Calculations on the (10-10) surface of InBiSe2 (R-3m) (6.1 Å film) with DFT-HSE06 yield an ionization potential of 4.8 eV.

Calculations on the (100) surface of ScRhAu2 (I4/mmm) (9.7 Å film) with HSE12 yield a density of states N(E) averaged over approximately EF ± 0.2 eV of 0.301 states/eV per atom.

Calculations on the point defect Al_Pt (6-fold site) in Ba3Ga2Pt7 (C2/m) (1 out of 21) with DFT-PBEsol yield a density of states N(E) averaged over approximately EF ± 0.4 eV of 0.379 states/eV per atom.

Calculations on the point defect Sb_Si in antifluorite magnesium silicide (1 out of 16) with DFT-r2SCAN (remark: doubtful) yield a substitution energy of -0.5 eV.

Calculations on the neutral point defect v_Zn in AlPd4ZnZr2 (P-3m1) (supercell of 72 atoms) with DFT-r2SCAN yield an average outward displacement of the defect's nearest neighbors of -0.079 Å and a largest host-atom relaxation distance of 0.082 Å.

Calculations on a neutral Al-on-Ga antisite (site 3 of 4) in Ga2AlPSb2 (P1) (36-atom cell) with DFT-HSE06 yield a calculated widest gap in the density of states around EF of 0.971 eV and a calculated E_LUMO − E_HOMO of 0.971 eV.

With DFT-r2SCAN, we obtain for Zr2MoGe2 (P4/mbm) a crystal density of 7.878 g/cm³, a mean distance to the closest neighbouring atom of 2.625 Å, a cell parameter a of 6.828 Å, a lattice constant c of 3.831 Å and an average bond length from Zr to its 6 closest atoms of 2.791 Å.

Calculations on a (010)-oriented surface of Au4PdSc (C2/m) (17.3-Å-thick slab) with HSE12s (remark: doubtful: it includes the strain energy of another functional's geometry) yield a surface energy γ of 1.2 J/m².

Calculations on a neutral Sn vacancy in VSnS3Te (P3m1) (24-atom cell) with r2SCAN+D3(BJ) yield a largest local magnetic moment (spin contribution) of 1.356 μ_B.

Calculations on the neutral point defect v_Zn (site 1 of 4) in HgSSe2Zn2 (Pm) (vs. pure elements, 24 atoms/cell) with DFT-r2SCAN yield an E_form of 3.4 eV.

With DFT-PBEsol, we obtain for Cs2Li2Se4Ti (C222) a reciprocal of the direction-averaged inverse hole effective mass of 0.940 m_0 and a median photon energy hν for optical transitions of 5.304 eV.

With BLYP, we obtain for the (110) surface of Cs2MnBr6 (Fm-3m) (11.2 Å film) (remark: doubtful: it includes the strain energy of another functional's geometry) a surface energy γ of 0.1 J/m².

Calculations on a (001)-oriented surface of INZn2 (Pnma) (11.8-Å-thick slab) with DFT-PBEsol yield an ionization potential of 6.1 eV.

With DFT-HSE06, we obtain for the (100) surface of LaInOSe2 (P4/nmm) (6.1 Å film) a surface energy γ of 0.6 J/m².

Calculations on a (001)-oriented surface of MoV11 (Immm) (6.3-Å-thick slab) with DFT-HSE06 yield a density of states N(E) averaged over approximately EF ± 0.2 eV of 0.976 states/eV per atom.

Calculations on S4SnZr (Imma) with rSCAN yield a reciprocal of the direction-averaged inverse hole effective mass of 0.725 m_0.

Calculations on the point defect Mn_Pd (site 3 of 4) in Pd20Te7 (R-3) (1 out of 20) with DFT-r2SCAN yield a cell parameter a of 11.97 Å, a lattice constant c of 11.26 Å and a volumetric strain based on volume per atom of 0.476 %.

Calculations on Cu3S4Sb (P-43m) with DFT (LDA) yield a density of states N(E) averaged over approximately EF ± 0.4 eV of 0.385 states/eV per atom.

Calculations on a sheet of Zr2TaS6 (C2/m) (1 layer) with TM yield a density of states N(E) averaged over approximately EF ± 0.2 eV of 0.354 states/eV per atom.

With DFT (LDA), we obtain for the (10-10) surface of LiAuH2 (R-3m) (9.1 Å film) a calculated min. direct gap of 0.394 eV.

With DFT-PBEsol, we obtain for a (010)-oriented surface of Lu2S2Te (Immm) (13.1-Å-thick slab) an ionization potential of 5.4 eV.

With r2SCAN+rVV10, we obtain for Zn substituting for Al in YGaAl2 (P4/mmm) (1 in 16) a substitution energy of 0.0 eV.

With DFT-PBEsol, we obtain for the point defect Mn_Cr in CrFeIr2 (Pmm2) (1 out of 8) (remark: doubtful: the cells may be in different spin or electronic states, so their differences needn't come from the stated change) a substitution energy of -0.1 eV.

Calculations on B2Nb2Ru (P4/mnc) with DFT-r2SCAN yield a cell parameter a of 5.900 Å and a lattice constant c of 6.809 Å.

With DFT (LDA), we obtain for the (101) surface of Mg3AuAg2 (P4/mmm) (9.3 Å film) a work function of 3.4 eV.

Calculations on Hg substituting for Zn in La4Pt3Zn (Pmm2) (1 in 4) with r2SCAN+SOC (remark: doubtful: it includes the strain energy of another functional's geometry) yield a substitution energy of -0.5 eV.

Calculations on the point defect O_S in tantalum disulfide (R-3m) (3.12% O-doped) with r2SCAN+D3(BJ) (remark: doubtful: a reported test of magnetic order or of stability may not show what is said of it) yield a density of states N(E) averaged over approximately EF ± 0.4 eV of 0.330 states/eV per atom.

With B3PW91, we obtain for Ga6Se5Te (P3m1) a calculated widest gap in the density of states around EF of 1.892 eV and a calculated E_LUMO − E_HOMO of 1.892 eV.

Calculations on a (001)-oriented surface of CuO8P2Zn2 (P-1) (12.3-Å-thick slab) with vdW-DF-C09 yield an ionization potential of 7.1 eV.

With PBEsol+DMFT, we obtain for FeGaMn2 (Fm-3m) a highest long-lived on-site d-electron moment in the paramagnetic (PM) phase of 2.142 μ_B and a largest equal-time local magnetic moment of any d shell of 2.748 μ_B.

Calculations on an atomically thin sheet of Hf3Te2 (I4/mmm) (1-layer-thick film) with HISS yield a calculated energy band gap of 0.0 eV.

Calculations on the (100) surface of K2CdSbH (P21/m) (21.2 Å film) with DFT-HSE06 yield an ionization potential of 2.2 eV.